First-principles data

- Ga3 Rh2 Zr2 (C2/m, #12): r²SCAN elastic constant (C11) 214 GPa, elastic constant (C12) 112 GPa, elastic constant (C13) 109 GPa, elastic constant (C22) 259 GPa, elastic constant (C23) 122 GPa, elastic constant (C33) 227 GPa
- As4 Cu3 Rh1 Sr2 (P-4m2, #115): r²SCAN mean Bader charge (Sr) 1.41 e, mean Bader charge (Rh) -0.43 e, mean Bader charge (Cu) 0.07 e, mean Bader charge (As) -0.65 e
- Cd1 Cl4 Ga2 (Pbam, #55): r2SCAN+rVV10 volume 26.6 Å³ per atom
- Ca2 Cu1 O3 Sc1 Se1 (P4/nmm, #129): r²SCAN quadrupole coupling size (Sc) 34.3 MHz, highest NQR line (Sc) 7.34 MHz, field gradient Vzz (Se) 1.74 ×10²¹ V/m², field gradient's asymmetry (Se) 0.00
- ZrRuSi (P-62m): r²SCAN field gradient Vzz (Zr) -2.17 ×10²¹ V/m², field gradient's asymmetry (Zr) 0.11, quadrupole coupling size (Zr) 9.24 MHz, highest NQR line (Zr) 2.77 MHz, field gradient Vzz (Ru) 3.76 ×10²¹ V/m², field gradient's asymmetry (Ru) 0.20
- Br6 Li2 Sn1 Sr1 (C2/c, #15): r2SCAN+rVV10 field gradient Vzz (Li) 0.04 ×10²¹ V/m², field gradient's asymmetry (Li) 0.70, quadrupole coupling size (Li) 0.039 MHz, highest NQR line (Li) 0.021 MHz, field gradient Vzz (Sr) 1.66 ×10²¹ V/m², field gradient's asymmetry (Sr) 0.52
- Li1 O12 P3 Th2 (Cc, #9): r²SCAN theoretical band gap 5.35 eV
- Mg5Ga2Bi (I4/mcm): r²SCAN mean Bader basin volume (Mg) 8.6 Å³, mean Bader basin volume (Ga) 39.3 Å³, mean Bader basin volume (Bi) 57.4 Å³
- Li4Ga3Si3O12Cl (P-43n): HSE06 theoretical band gap 6.25 eV
- Pt5 Pu1 (F-43m, #216): r²SCAN mean Bader basin volume (Pu) 17.6 Å³, mean Bader basin volume (Pt) 17.5 Å³
- Be1 Sb2 Sn1 (I-42d, #122): r2SCAN+rVV10 mean electron mass 0.27 electron masses
- C7H15NO3 (P21): r2SCAN+rVV10 elastic constant (C46) 2.6 GPa